Crystal, Space group, Method, net spin moment [μB per atom]
Ti7WN8, Fm-3m, DFT-r2SCAN, 0.00
Ba4Bi3, No. 220, r²SCAN+rVV10, 0.00